{"formula": "FeRhAl2", "sg": "P4/mmm", "xc": "r²SCAN", "states at the Fermi level [per eV per atom]": 0.40}
{"formula": "SrIr4Si3", "sg": "P4/mmm", "xc": "r²SCAN", "states at the Fermi level [per eV per atom]": 0.35}
{"formula": "C16H8Cl3Cu2N4S4Se4", "sg": "P-1", "xc": "r2SCAN+rVV10", "states at the Fermi level [per eV per atom]": 0.14}
{"formula": "Y2Zn4Ga3Al", "sg": "P-4m2", "xc": "r²SCAN", "states at the Fermi level [per eV per atom]": 0.23}
{"formula": "PdPtCu4", "sg": "F-43m", "xc": "r²SCAN", "states at the Fermi level [per eV per atom]": 0.31}
{"formula": "SrAuAl4Ge2", "sg": "R-3m", "xc": "r²SCAN", "states at the Fermi level [per eV per atom]": 0.16}
{"formula": "Sc2NiPtC", "sg": "P4/mmm", "xc": "r²SCAN", "states at the Fermi level [per eV per atom]": 0.53}
{"formula": "FeNi9Al2", "sg": "P4/mmm", "xc": "r²SCAN", "states at the Fermi level [per eV per atom]": 0.45}